{"formula": "Cl-covered Si(001)-2×1", "case": "reaction H(g) + Cl* → HCl(g) (abstraction by a radical) at a surface Ge atom next to Ge, 2.36 nm² slab cell", "xc": "HSE06-D3(BJ)//r2SCAN+rVV10", "remark": "r2SCAN+rVV10 missed its lab check on barriers", "transition-state energy relative to the adsorbed state [eV]": 0.15, "E_TS relative to separated reactants [eV]": 0.13, "reverse activation energy from the adsorbed products [eV]": 1.26, "overall kinetic barrier for reaction and desorption (largest cumulative climb between any state and a later one) [eV]": 0.30}
{"formula": "clean Ge(001)-(2×1) under +1.5% biaxial strain", "case": "reaction SiH4(g) → SiH3* + H* (dissociative adsorption) at the two atoms of one dimer (bare Ge and bare Ge), 2.64 nm² slab cell", "xc": "HSE06-D3(BJ)//r2SCAN+rVV10", "remark": "r2SCAN+rVV10 missed its lab check on barriers", "transition-state energy relative to the adsorbed state [eV]": 0.64, "E_TS relative to separated reactants [eV]": 0.17, "barrier for the reverse reaction [eV]": 1.76, "overall kinetic barrier (largest cumulative energy climb between any state and a later one) [eV]": 0.64}